Relaxed structures from a DFT study of an O vacancy holding one H in amorphous In-Ga-Mg oxide (In:Ga:Mg = 1:1:1)

They can include metastable forms and reference structures, such as a clean host or a free molecule. Learned potentials proposed many of the starting structures, and made any amorphous part.

A periodic cell (Ga22HIn22Mg22O87, charge -1), relaxed in HSE06:
154
Lattice="12.5103 0 0 0 12.5103 0 0 0 12.5103" pbc="T T T"
O 6.906 7.133 0.227
O 0.029 4.736 0.289
O 2.358 2.879 0.396
Ga 12.068 2.975 0.372
O 9.924 8.603 0.41
In 1.359 10.368 0.361
O 10.232 2.782 0.474
Ga 9.049 10.23 0.509
O 2.378 12.193 0.53
Mg 6.852 2.187 0.636
O 5.736 0.412 0.716
O 7.277 4.238 0.662
In 3.375 7.94 0.881
Mg 9.353 1.055 1.041
O 9.92 11.717 1.131
In 5.885 10.841 1.193
O 5.105 2.927 1.316
O 9.851 5.993 1.27
O 12.373 7.952 1.272
O 7.657 9.946 1.705
Mg 0.333 6.057 1.809
O 0.186 1.987 1.932
In 9.194 4.146 1.866
O 2.369 6.481 1.96
Mg 6.778 8.075 2.009
O 4.969 9.086 2.03
O 8.152 2.146 2.128
O 2.313 9.428 2.115
O 0.232 11.035 2.085
In 6.016 4.749 2.242
In 4.633 1.123 2.33
Mg 1.895 2.957 2.29
Mg 10.37 7.679 2.311
Mg 1.572 12.432 2.44
Ga 11.016 11.294 2.542
O 4.802 11.566 2.904
Mg 0.533 8.861 2.971
O 2.765 1.387 3.065
O 5.969 6.662 3.12
O 8.494 7.806 3.18
Ga 3.676 10.05 3.176
O 10.603 3.468 3.406
O 4.296 4.462 3.429
O 7.747 4.575 3.45
O 10.559 9.722 3.404
Ga 11.662 1.986 3.48
O 1.47 4.432 3.508
Ga 2.864 5.663 3.495
O 11.919 6.985 3.495
O 10.77 0.343 3.567
Ga 7.578 1.876 3.82
O 7.732 12.5 3.772
O 5.727 2.043 3.969
Ga 7.895 6.314 4.099
Mg 8.458 9.579 4.09
O 2.141 11.522 4.182
Mg 6.152 11.604 4.373
O 3.918 9.136 4.712
Ga 4.76 3.377 4.828
In 5.206 7.459 4.97
O 0.825 9.139 4.952
In 9.286 0.024 5.131
O 0.134 2.026 5.056
O 9.5 5.905 5.146
O 3.19 6.545 5.052
Ga 11.331 6.497 5.128
O 6.722 9.93 5.109
In 2.956 0.654 5.207
O 8.673 2.251 5.241
Mg 11.266 9.563 5.317
In 10.008 3.892 5.37
O 3.168 2.675 5.513
In 1.174 3.806 5.491
O 7.056 6.88 5.628
O 4.728 12.136 5.596
Ga 1.3 10.856 5.746
O 11.942 4.904 5.849
O 9.386 10.496 5.805
In 2.359 8.167 6.131
O 10.986 7.882 6.3
Mg 4.624 10.089 6.29
O 12.049 11.121 6.288
O 5.374 4.021 6.385
O 7.465 0.246 6.69
Mg 12.317 0.91 6.685
O 1.672 0.094 6.797
O 10.329 0.614 6.816
Mg 8.716 6.912 6.793
O 2.659 10.166 6.904
Mg 7.612 10.386 6.899
O 4.634 8.088 6.99
Ga 5.683 0.233 7.079
O 2.18 4.325 7.246
Mg 3.753 3.155 7.4
O 9.839 3.569 7.411
In 8.704 1.795 7.607
O 1.186 7.371 7.721
O 5.732 10.91 7.692
In 10.439 11.189 7.693
O 7.947 8.527 7.771
O 4.5 1.34 7.871
Ga 6.34 4.205 7.934
O 7.301 5.755 8.101
O 9.943 6.231 8.226
O 12.238 2.266 8.289
Ga 1.606 5.649 8.285
In 11.591 7.442 8.323
In 6.144 7.622 8.273
O 7.025 2.635 8.533
Ga 11.272 3.867 8.53
In 2.357 11.48 8.62
O 8.584 11.084 8.657
O 12.454 5.281 8.931
O 4.713 3.99 8.992
O 10.837 9.364 8.983
O 1.226 9.854 9.374
O 11.534 12.001 9.363
Mg 5.397 1.923 9.489
Ga 8.696 5.81 9.461
Ga 5.554 10.862 9.495
O 9.481 1.432 9.567
Ga 12.293 1.144 9.724
In 8.654 9.2 9.676
O 1.545 0.488 9.822
O 2.576 6.191 9.784
O 6.26 9.211 9.931
O 5.575 6.589 10.044
Ga 12.12 10.37 9.961
O 3.877 11.304 10.05
O 6.238 0.02 10.091
Ga 4.181 5.388 10.069
Mg 1.65 8.063 10.173
O 10.725 4.116 10.299
In 8.317 12.423 10.36
O 8.768 7.319 10.538
O 7.989 4.59 10.602
O 12.197 7.379 10.705
In 9.198 2.948 11.006
Mg 12.081 5.383 10.967
O 4.166 1.814 11.131
O 8.539 10.582 11.315
O 12.493 1.827 11.466
In 5.399 8.113 11.545
Mg 4.782 12.475 11.504
In 2.019 1.209 11.677
Mg 6.597 5.374 11.72
O 4.637 4.822 11.768
O 12.037 10.174 11.774
O 2.122 8.742 11.913
O 8.168 1.35 11.959
H 5.348 10.574 12.013
Ga 11.676 8.389 12.184
Ga 4.045 3.228 12.356
Mg 8.842 7.001 12.463

A periodic cell (Ga22In22Mg22O88), relaxed in r2SCAN:
154
Lattice="12.5103 0 0 0 12.5103 0 0 0 12.5103" pbc="T T T"
Ga 9.213 10.099 0.224
In 1.459 10.507 0.237
O 0.062 4.691 0.291
O 10.044 8.446 0.331
O 2.603 12.321 0.349
O 2.356 2.942 0.373
Ga 12.065 2.95 0.37
O 6.961 6.755 0.417
O 7.459 9.548 0.378
O 10.251 2.675 0.54
O 4.957 8.942 0.616
O 5.752 0.163 0.717
Mg 6.874 2.049 0.675
O 7.282 4.048 0.668
In 3.177 8 0.992
Mg 9.377 0.917 1.151
O 5.116 2.77 1.278
O 9.919 5.86 1.306
O 12.477 7.778 1.272
O 9.705 11.489 1.284
In 5.981 10.707 1.367
O 0.222 11.504 1.63
In 9.169 4.03 1.893
Mg 0.348 5.89 1.886
O 2.414 6.39 1.908
O 0.267 2.037 1.95
Mg 6.902 8.08 1.974
In 6.001 4.916 2.137
O 2.17 9.488 2.144
Mg 1.466 0.308 2.157
O 8.15 2.041 2.206
In 4.62 1.02 2.347
Mg 1.99 3.096 2.287
Mg 10.484 7.625 2.252
Ga 11.137 11.234 2.433
O 4.492 11.447 2.797
O 5.66 6.858 2.961
O 6.686 9.747 3.018
O 2.756 1.456 3.068
O 8.646 7.798 3.072
Mg 0.456 8.662 3.063
O 4.279 4.424 3.304
O 11.154 9.601 3.25
O 10.706 0.321 3.423
O 10.615 3.438 3.431
O 7.678 4.675 3.396
Ga 3.094 10.396 3.449
Ga 11.664 1.944 3.46
O 1.459 4.54 3.5
Ga 2.945 5.711 3.508
O 11.953 6.87 3.53
O 7.487 12.428 3.827
Ga 7.454 1.785 3.869
O 5.636 2.034 3.977
Ga 8.126 6.318 4.037
Mg 5.978 11.217 4.233
O 1.866 11.61 4.169
Mg 7.917 9.189 4.493
O 3.81 9.269 4.665
Ga 4.741 3.423 4.778
In 5.254 7.701 4.889
O 0.165 2.003 5.021
O 3.275 6.594 5.039
O 0.881 9.09 5.015
In 9.193 12.422 5.004
In 2.813 0.744 5.184
O 8.587 2.237 5.243
O 9.515 5.835 5.207
Ga 11.345 6.43 5.164
Mg 11.194 9.509 5.246
In 10.009 3.799 5.398
O 7.279 7.288 5.362
O 3.131 2.763 5.499
In 1.174 3.833 5.479
O 4.593 12.157 5.47
O 6.365 9.866 5.576
O 9.251 10.378 5.656
Ga 1.207 10.841 5.833
O 11.924 4.848 5.922
In 2.394 8.142 6.19
O 11.935 11.068 6.224
O 5.373 4.085 6.332
O 10.949 7.835 6.303
Mg 4.536 10.145 6.361
O 7.372 0.246 6.689
O 10.254 0.602 6.686
Mg 12.248 0.943 6.659
O 1.575 0.087 6.78
Mg 8.749 7.012 6.796
Ga 5.559 0.311 6.924
O 4.554 8.091 6.98
O 2.602 10.191 6.962
Mg 7.459 10.565 7.021
O 2.175 4.385 7.248
Mg 3.752 3.248 7.392
O 9.751 3.617 7.446
In 8.634 1.786 7.559
In 10.402 11.207 7.633
O 4.468 1.432 7.837
O 1.238 7.421 7.845
O 7.897 8.589 7.761
O 5.514 11.093 7.771
Ga 6.309 4.259 7.904
O 7.191 5.873 8.061
O 12.174 2.279 8.227
Ga 1.599 5.651 8.341
In 11.62 7.426 8.34
In 6.059 7.773 8.322
O 9.845 6.383 8.36
O 7.005 2.707 8.544
Ga 11.217 3.864 8.537
O 8.542 11.177 8.568
In 2.332 11.514 8.656
O 12.393 5.308 8.879
O 10.847 9.365 8.908
O 4.716 4.133 8.993
O 11.535 12.013 9.287
O 1.195 9.92 9.441
O 9.484 1.473 9.522
Mg 5.412 1.913 9.481
Ga 8.515 5.937 9.467
In 8.741 9.261 9.568
Ga 5.478 11.031 9.556
O 1.525 0.61 9.709
Ga 12.223 1.173 9.683
O 2.519 6.159 9.886
O 6.351 9.447 9.907
Ga 12.041 10.389 9.978
Ga 4.193 5.495 10.131
Mg 1.674 8.091 10.103
O 6.22 0.085 10.246
O 5.478 6.828 10.16
O 3.803 11.331 10.207
In 8.345 12.448 10.343
O 10.823 4.027 10.358
O 8.067 4.647 10.641
O 8.364 7.448 10.617
O 12.247 7.347 10.663
In 9.236 2.927 11.05
Mg 12.159 5.345 10.964
O 9.246 10.696 11.03
O 4.16 1.885 11.083
In 2.018 1.357 11.537
O 12.454 1.792 11.453
Mg 4.563 0.019 11.637
In 6.26 8.244 11.598
O 4.654 4.869 11.827
Mg 6.612 5.197 11.769
O 12.089 10.111 11.786
O 2.196 8.75 11.875
O 8.239 1.281 12.004
Ga 11.832 8.308 12.194
Ga 4.069 3.242 12.37
Mg 8.911 6.832 12.49

A periodic cell (Ga22HIn22Mg22O87, charge +1), relaxed in r2SCAN:
154
Lattice="12.5103 0 0 0 12.5103 0 0 0 12.5103" pbc="T T T"
O 7.003 7.185 0.134
O 12.434 4.836 0.231
O 2.602 12.188 0.18
O 10.163 2.853 0.429
O 2.303 2.963 0.426
Ga 12.003 3.075 0.355
O 10.167 8.674 0.528
Mg 6.835 2.182 0.648
O 5.762 0.412 0.737
O 7.259 4.25 0.686
Ga 9.043 10.165 0.772
In 5.741 10.693 0.963
Mg 9.363 1.072 1.073
O 0.483 7.972 1.135
In 2.805 8.008 1.062
O 9.899 11.716 1.122
O 4.86 8.527 1.222
O 5.075 2.911 1.377
O 9.825 6.054 1.356
Mg 0.282 6.038 1.821
O 7.549 9.877 1.81
O 0.052 2.067 1.853
In 9.147 4.178 1.885
O 2.342 6.278 1.998
Mg 6.712 7.962 1.953
O 8.136 2.149 2.139
O 2.393 9.766 2.106
Mg 1.746 11.898 2.107
In 4.66 1.04 2.342
Mg 1.821 2.793 2.307
In 5.969 4.71 2.274
O 0.106 10.967 2.351
Mg 10.183 7.694 2.472
Ga 10.929 11.356 2.63
O 4.847 11.346 2.838
O 2.701 1.133 2.903
Mg 0.552 9.1 2.886
O 5.92 6.631 3.154
O 8.358 7.796 3.236
Ga 11.613 2.018 3.445
O 10.571 3.528 3.405
O 11.847 7.068 3.395
O 10.311 9.773 3.44
O 10.607 0.449 3.541
O 1.431 4.292 3.527
O 4.315 4.449 3.547
O 7.708 4.531 3.513
Ga 3.49 10.223 3.478
Ga 2.804 5.528 3.563
Ga 7.565 1.855 3.824
O 7.712 12.474 3.798
O 5.702 1.968 4.002
Ga 7.806 6.285 4.135
Mg 8.315 9.594 4.104
O 2.214 11.42 4.216
Mg 6.124 11.581 4.345
O 3.951 9.001 4.697
Ga 4.796 3.323 4.893
O 0.856 9.154 4.929
O 0.104 1.996 5.011
In 5.077 7.206 5.05
In 2.907 0.674 5.079
O 9.469 5.985 5.149
O 3.047 6.439 5.137
Ga 11.325 6.525 5.068
In 9.244 0.021 5.17
O 6.653 9.965 5.227
O 8.61 2.245 5.287
In 9.917 3.938 5.343
Mg 11.209 9.605 5.289
O 3.164 2.646 5.513
In 1.113 3.769 5.522
O 4.693 12.143 5.569
O 6.943 6.725 5.697
O 11.904 4.934 5.841
Ga 1.278 10.844 5.779
O 9.355 10.505 5.921
In 2.336 8.168 6.17
O 11.161 7.916 6.257
Mg 4.712 9.984 6.282
O 12.03 11.163 6.264
O 5.364 3.925 6.483
Mg 12.264 0.922 6.637
O 1.643 0.164 6.71
O 7.424 0.187 6.802
Mg 8.559 6.825 6.841
O 10.294 0.634 6.856
O 2.686 10.214 6.903
O 4.571 8.021 7.042
Mg 7.572 10.432 6.97
Ga 5.615 0.208 7.087
O 2.133 4.237 7.28
Mg 3.719 3.101 7.445
O 9.733 3.652 7.404
In 8.665 1.827 7.602
In 10.432 11.205 7.714
O 7.877 8.531 7.763
O 5.625 10.908 7.775
O 1.297 7.41 7.893
O 4.33 1.165 8.006
Ga 6.347 4.213 8.027
O 7.274 5.776 8.222
O 9.904 6.329 8.169
O 12.168 2.324 8.258
Ga 1.604 5.577 8.305
In 11.626 7.422 8.252
In 6.088 7.613 8.374
In 2.571 11.805 8.431
O 6.96 2.571 8.547
Ga 11.205 3.932 8.47
O 8.605 11.037 8.818
O 12.401 5.325 8.895
O 10.952 9.374 8.967
O 4.707 3.982 9.056
O 11.514 11.993 9.394
Mg 5.356 1.936 9.541
Ga 8.877 5.688 9.54
O 1.476 10.005 9.504
O 9.534 1.488 9.58
In 8.783 9.062 9.587
Ga 5.553 10.901 9.585
Ga 12.206 1.182 9.691
O 1.497 0.505 9.799
O 2.504 6.007 9.856
Ga 12.229 10.388 9.925
Mg 1.787 7.926 9.966
O 6.326 9.287 10.024
O 6.198 0.044 10.182
O 10.469 4.409 10.18
Ga 4.166 5.367 10.159
O 5.396 6.751 10.191
O 3.83 11.339 10.161
In 8.304 12.491 10.357
O 7.842 4.555 10.563
O 8.993 7.274 10.565
O 12.376 7.502 10.747
Mg 12.043 5.515 10.935
In 9.14 2.995 11.025
O 4.131 1.925 11.155
O 12.44 2.002 11.365
O 2.997 8.546 11.524
H 7.475 10.245 11.472
In 2.249 10.53 11.467
O 8.43 10.467 11.48
Mg 4.685 0.088 11.627
In 1.967 1.4 11.604
In 5.398 8.3 11.677
O 0.02 10.242 11.74
Mg 6.602 5.435 11.764
O 4.633 4.904 11.886
O 8.169 1.326 11.97
Ga 11.962 8.556 12.271
Ga 4.016 3.304 12.443
Mg 8.963 7.076 12.479

A periodic cell (Ga22HIn22Mg22O87, charge +1), relaxed in HSE06:
154
Lattice="12.5103 0 0 0 12.5103 0 0 0 12.5103" pbc="T T T"
O 6.998 7.181 0.121
O 12.431 4.833 0.222
O 2.579 12.168 0.172
O 2.317 2.943 0.432
O 10.162 2.854 0.414
Ga 12.003 3.071 0.352
O 10.164 8.681 0.529
O 5.754 0.419 0.746
Mg 6.834 2.181 0.662
O 7.251 4.242 0.703
Ga 9.04 10.173 0.768
In 5.729 10.693 0.956
Mg 9.354 1.076 1.051
O 0.483 7.988 1.143
In 2.802 8.017 1.069
O 9.892 11.722 1.14
O 4.853 8.501 1.199
O 9.804 6.05 1.341
O 5.072 2.917 1.387
Mg 0.286 6.058 1.798
O 7.539 9.874 1.786
O 0.043 2.084 1.864
In 9.149 4.176 1.88
Mg 6.711 7.961 1.941
O 2.335 6.293 2.006
O 8.144 2.143 2.142
O 2.403 9.761 2.127
Mg 1.754 11.879 2.107
In 4.665 1.043 2.347
Mg 1.823 2.773 2.311
In 5.981 4.704 2.293
O 0.107 10.972 2.358
Mg 10.177 7.685 2.456
Ga 10.93 11.361 2.64
O 4.855 11.344 2.838
O 2.713 1.117 2.905
Mg 0.56 9.112 2.891
O 5.931 6.633 3.15
O 8.363 7.803 3.235
O 10.55 3.514 3.409
O 11.828 7.054 3.376
Ga 11.605 2.017 3.453
O 1.471 4.271 3.537
O 7.722 4.545 3.502
O 10.309 9.788 3.456
Ga 3.498 10.232 3.492
O 10.625 0.437 3.576
O 4.335 4.467 3.562
Ga 2.814 5.529 3.558
Ga 7.575 1.849 3.827
O 7.719 12.477 3.823
O 5.712 1.98 3.991
Ga 7.809 6.294 4.131
Mg 8.327 9.589 4.115
O 2.22 11.421 4.228
Mg 6.134 11.572 4.343
O 3.975 9.013 4.702
Ga 4.792 3.316 4.892
O 0.873 9.149 4.934
O 0.094 2.007 5.021
Ga 11.312 6.521 5.047
In 5.084 7.215 5.042
In 2.917 0.662 5.091
O 3.061 6.468 5.115
In 9.247 0.022 5.184
O 9.46 5.981 5.157
O 6.675 9.971 5.231
O 8.612 2.252 5.29
In 9.917 3.941 5.341
Mg 11.205 9.61 5.297
O 3.168 2.629 5.509
In 1.105 3.767 5.514
O 4.707 12.148 5.564
O 6.938 6.726 5.686
O 11.901 4.933 5.801
Ga 1.279 10.836 5.781
O 9.364 10.517 5.94
O 11.169 7.91 6.234
In 2.349 8.169 6.172
Mg 4.725 9.981 6.288
O 12.036 11.152 6.277
O 5.353 3.93 6.477
Mg 12.264 0.923 6.637
O 1.646 0.153 6.714
O 7.429 0.2 6.822
Mg 8.532 6.818 6.848
O 10.293 0.636 6.862
O 2.687 10.209 6.905
O 4.582 8.023 7.037
Mg 7.58 10.437 6.975
Ga 5.621 0.208 7.086
O 2.12 4.241 7.262
Mg 3.713 3.106 7.434
O 9.754 3.642 7.395
In 8.659 1.84 7.601
In 10.438 11.219 7.72
O 7.862 8.532 7.772
O 5.63 10.912 7.775
O 1.29 7.401 7.88
O 4.348 1.181 7.989
Ga 6.325 4.223 8.02
O 7.251 5.784 8.234
O 9.884 6.354 8.175
In 11.62 7.417 8.214
O 12.171 2.311 8.279
Ga 1.59 5.572 8.301
In 6.077 7.625 8.384
In 2.552 11.78 8.434
O 6.959 2.597 8.546
Ga 11.205 3.909 8.486
O 8.627 11.032 8.83
O 12.384 5.327 8.88
O 4.69 3.994 9.046
O 10.96 9.365 8.953
O 11.537 11.992 9.389
Mg 5.35 1.943 9.528
Ga 8.869 5.706 9.546
O 1.474 10.004 9.502
O 9.485 1.49 9.576
In 8.795 9.062 9.572
Ga 5.546 10.897 9.584
Ga 12.251 1.167 9.699
O 1.527 0.504 9.804
O 2.487 5.995 9.851
Ga 12.226 10.375 9.919
Mg 1.764 7.909 9.987
O 6.311 9.286 10.024
O 3.824 11.338 10.145
O 6.196 0.039 10.173
O 10.467 4.4 10.177
Ga 4.153 5.37 10.157
O 5.353 6.774 10.181
In 8.287 12.493 10.354
O 7.859 4.576 10.586
O 8.991 7.294 10.564
O 12.37 7.495 10.768
Mg 12.031 5.519 10.93
In 9.129 2.995 11.018
O 4.138 1.919 11.157
O 12.463 1.983 11.377
O 2.965 8.549 11.537
H 7.478 10.253 11.474
In 2.251 10.526 11.453
O 8.427 10.477 11.479
Mg 4.705 0.086 11.621
In 1.984 1.387 11.615
In 5.403 8.297 11.674
O 0.022 10.233 11.726
Mg 6.602 5.42 11.785
O 4.636 4.888 11.868
O 8.159 1.333 11.964
Ga 11.962 8.56 12.278
Ga 4.025 3.295 12.446
Mg 8.954 7.084 12.473

A periodic cell (Ga22HIn22Mg22O87, charge +1), relaxed in r2SCAN:
154
Lattice="12.5103 0 0 0 12.5103 0 0 0 12.5103" pbc="T T T"
O 6.99 7.161 0.1
O 12.4 4.84 0.243
O 2.573 12.245 0.178
O 2.3 3.015 0.4
Ga 11.982 3.074 0.361
O 10.148 2.849 0.452
O 10.165 8.671 0.515
Ga 8.984 10.172 0.605
O 5.766 0.437 0.746
Mg 6.836 2.183 0.655
O 7.272 4.236 0.726
In 5.702 10.693 0.944
Mg 9.348 1.06 1.103
In 2.772 7.993 1.083
O 9.846 11.697 1.102
O 0.465 7.975 1.152
O 4.839 8.46 1.233
O 5.055 2.944 1.358
O 9.783 6.068 1.385
O 7.524 9.848 1.705
Mg 0.249 6.04 1.83
O 0.057 2.065 1.851
In 9.149 4.177 1.914
Mg 6.729 7.963 1.933
O 2.319 6.242 1.986
O 2.373 9.79 2.069
Mg 1.699 11.966 2.09
O 8.121 2.148 2.162
In 4.64 1.055 2.326
Mg 1.82 2.818 2.285
In 5.979 4.692 2.307
O 0.08 11.001 2.324
Mg 10.163 7.727 2.479
Ga 10.883 11.327 2.587
O 4.835 11.366 2.843
O 2.69 1.16 2.904
Mg 0.531 9.148 2.865
O 5.952 6.632 3.165
O 8.345 7.816 3.281
Ga 11.609 1.999 3.439
O 10.572 3.517 3.423
O 11.814 7.033 3.402
O 10.335 9.746 3.443
Ga 3.46 10.259 3.445
O 10.578 0.441 3.499
O 1.423 4.278 3.547
O 4.313 4.457 3.561
O 7.705 4.541 3.558
Ga 2.786 5.518 3.563
Ga 7.546 1.811 3.833
O 7.701 12.432 3.801
O 5.686 1.955 3.993
Ga 7.788 6.302 4.175
Mg 8.332 9.597 4.159
O 2.179 11.438 4.199
Mg 6.106 11.555 4.353
O 3.923 9.044 4.671
Ga 4.79 3.311 4.891
O 0.835 9.151 4.911
O 0.101 1.972 5.006
In 5.065 7.275 4.98
In 2.899 0.672 5.077
O 3.049 6.465 5.105
Ga 11.307 6.49 5.07
In 9.251 0.003 5.156
O 9.447 5.96 5.167
O 8.594 2.204 5.29
Mg 11.216 9.577 5.279
O 6.634 9.945 5.258
In 9.874 3.905 5.351
O 3.164 2.638 5.524
In 1.097 3.746 5.535
O 4.676 12.122 5.586
O 6.923 6.8 5.758
Ga 1.265 10.844 5.765
O 11.882 4.908 5.87
O 9.344 10.477 5.9
In 2.32 8.168 6.149
O 12.02 11.144 6.25
O 11.106 7.888 6.26
Mg 4.682 10.003 6.288
O 5.396 3.892 6.472
Mg 12.263 0.922 6.645
O 1.633 0.157 6.707
O 7.415 0.161 6.793
O 10.301 0.611 6.842
Mg 8.661 6.852 6.838
O 2.658 10.206 6.899
O 4.536 8.026 6.989
Mg 7.572 10.426 7.005
Ga 5.614 0.206 7.086
O 2.152 4.243 7.268
Mg 3.736 3.096 7.448
O 9.712 3.611 7.411
In 8.69 1.758 7.642
In 10.443 11.183 7.7
O 7.88 8.51 7.849
O 5.615 10.884 7.806
O 1.299 7.403 7.882
O 4.356 1.177 8.012
Ga 6.399 4.142 8.004
In 6.128 7.431 8.116
O 12.152 2.328 8.241
O 7.353 5.688 8.182
O 9.953 6.278 8.176
Ga 1.619 5.57 8.307
In 11.653 7.404 8.253
Ga 11.202 3.947 8.441
In 2.511 11.792 8.447
O 6.995 2.523 8.57
O 8.618 11.025 8.759
O 12.423 5.309 8.909
O 4.752 3.995 9.033
O 11.001 9.358 8.958
O 11.548 11.974 9.359
O 1.504 10.008 9.529
O 9.579 1.411 9.618
Mg 5.381 1.929 9.559
Ga 8.91 5.652 9.552
In 8.896 9.071 9.628
Ga 5.508 11.014 9.595
Ga 12.153 1.194 9.687
O 1.471 0.552 9.777
O 2.533 6.01 9.842
Ga 12.253 10.389 9.938
O 5.371 6.875 10.03
Mg 1.798 7.924 9.971
Ga 4.221 5.41 10.093
O 6.21 0.093 10.216
O 10.471 4.382 10.172
O 3.796 11.391 10.175
O 6.366 9.508 10.308
In 8.341 12.393 10.434
O 7.854 4.525 10.569
O 9.043 7.237 10.561
O 12.392 7.493 10.754
Mg 12.037 5.506 10.937
H 7.084 9.921 10.916
In 9.153 2.95 11.023
O 4.128 1.967 11.148
O 12.414 2.02 11.359
O 8.475 10.424 11.354
O 2.999 8.528 11.535
In 2.269 10.531 11.521
In 1.954 1.447 11.572
Mg 4.659 0.13 11.664
In 5.318 8.205 11.696
O 0.038 10.233 11.75
O 4.677 4.957 11.829
Mg 6.656 5.384 11.801
O 8.17 1.319 11.986
Ga 11.95 8.551 12.273
Ga 4.014 3.366 12.415
Mg 8.968 7.082 12.475

A periodic cell (Ga22HIn22Mg22O87, charge +1), relaxed in HSE06:
154
Lattice="12.5103 0 0 0 12.5103 0 0 0 12.5103" pbc="T T T"
O 6.978 7.151 0.088
O 12.395 4.837 0.233
O 2.546 12.22 0.171
O 10.148 2.848 0.434
O 2.316 2.996 0.408
Ga 11.983 3.07 0.355
O 10.161 8.68 0.512
Ga 8.977 10.182 0.59
Mg 6.837 2.182 0.671
O 7.267 4.228 0.742
O 5.76 0.449 0.756
In 5.673 10.692 0.925
Mg 9.338 1.062 1.08
In 2.762 8 1.089
O 9.836 11.698 1.122
O 0.463 7.991 1.157
O 4.822 8.416 1.216
O 5.054 2.954 1.371
O 9.76 6.069 1.375
O 7.497 9.838 1.64
Mg 0.246 6.06 1.806
O 0.047 2.081 1.86
In 9.152 4.176 1.907
Mg 6.724 7.965 1.921
O 2.302 6.259 1.994
O 2.381 9.782 2.095
Mg 1.71 11.939 2.089
O 8.133 2.143 2.166
In 4.651 1.058 2.335
Mg 1.821 2.794 2.289
In 5.991 4.691 2.323
O 0.079 11.003 2.332
Mg 10.156 7.729 2.467
Ga 10.882 11.327 2.598
O 4.843 11.361 2.842
O 2.705 1.141 2.903
Mg 0.537 9.158 2.871
O 5.965 6.635 3.162
O 8.348 7.831 3.281
Ga 11.599 1.996 3.445
O 10.552 3.503 3.424
O 11.797 7.023 3.383
O 10.596 0.425 3.535
O 7.719 4.557 3.544
O 10.342 9.751 3.464
Ga 3.472 10.263 3.461
O 1.461 4.253 3.556
O 4.332 4.482 3.574
Ga 2.791 5.519 3.556
Ga 7.556 1.815 3.837
O 7.704 12.445 3.826
O 5.696 1.977 3.982
Ga 7.793 6.312 4.167
Mg 8.365 9.571 4.224
O 2.191 11.438 4.213
Mg 6.122 11.536 4.345
O 3.954 9.051 4.676
Ga 4.781 3.312 4.888
O 0.855 9.15 4.918
O 0.086 1.984 5.015
Ga 11.295 6.49 5.05
In 5.069 7.27 4.975
In 2.916 0.66 5.088
O 3.056 6.492 5.082
In 9.249 0.005 5.17
O 9.439 5.961 5.179
O 8.598 2.218 5.294
In 9.882 3.911 5.349
Mg 11.233 9.583 5.289
O 6.662 9.952 5.274
O 3.168 2.622 5.517
In 1.088 3.745 5.525
O 4.697 12.126 5.576
O 6.92 6.8 5.742
O 11.881 4.908 5.827
Ga 1.273 10.84 5.769
O 9.358 10.486 5.917
O 11.136 7.885 6.239
In 2.335 8.169 6.154
Mg 4.703 9.996 6.29
O 12.033 11.135 6.271
O 5.376 3.911 6.464
Mg 12.263 0.919 6.641
O 1.641 0.148 6.71
O 7.424 0.173 6.812
O 10.3 0.615 6.845
Mg 8.615 6.825 6.852
O 2.666 10.203 6.901
O 4.545 8.022 6.982
Mg 7.583 10.437 7.019
Ga 5.624 0.206 7.081
O 2.134 4.241 7.253
Mg 3.728 3.101 7.437
O 9.736 3.607 7.404
In 8.681 1.775 7.637
In 10.451 11.202 7.707
O 5.62 10.89 7.807
O 1.294 7.392 7.871
O 7.859 8.511 7.865
O 4.374 1.192 7.991
Ga 6.369 4.156 7.995
In 6.111 7.449 8.139
O 7.319 5.701 8.196
O 9.927 6.315 8.186
In 11.646 7.4 8.217
O 12.158 2.311 8.261
Ga 1.602 5.562 8.303
In 2.501 11.769 8.445
Ga 11.202 3.916 8.464
O 6.986 2.55 8.557
O 8.639 11.019 8.759
O 12.401 5.31 8.892
O 11.009 9.352 8.948
O 4.73 4.009 9.023
O 11.572 11.978 9.36
Mg 5.375 1.934 9.543
O 1.503 10.007 9.525
O 9.512 1.415 9.608
Ga 8.908 5.67 9.565
In 8.91 9.073 9.617
Ga 5.503 11.012 9.594
Ga 12.222 1.177 9.694
O 1.515 0.553 9.783
O 2.509 5.994 9.841
Ga 12.252 10.378 9.932
O 5.311 6.906 10.02
Mg 1.776 7.905 9.991
Ga 4.202 5.414 10.094
O 6.208 0.09 10.205
O 10.466 4.375 10.171
O 3.791 11.389 10.155
O 6.353 9.511 10.317
In 8.324 12.393 10.428
O 7.867 4.54 10.584
O 9.037 7.256 10.566
O 12.385 7.487 10.771
Mg 12.025 5.511 10.932
H 7.073 9.916 10.908
In 9.137 2.948 11.016
O 4.136 1.961 11.152
O 8.488 10.435 11.334
O 12.444 2.003 11.367
O 2.972 8.529 11.546
In 2.277 10.526 11.502
In 1.976 1.432 11.591
Mg 4.685 0.13 11.658
In 5.314 8.2 11.7
O 0.045 10.222 11.735
O 4.681 4.941 11.812
Mg 6.657 5.366 11.822
O 8.16 1.322 11.982
Ga 11.948 8.555 12.278
Ga 4.026 3.356 12.42
Mg 8.954 7.094 12.476
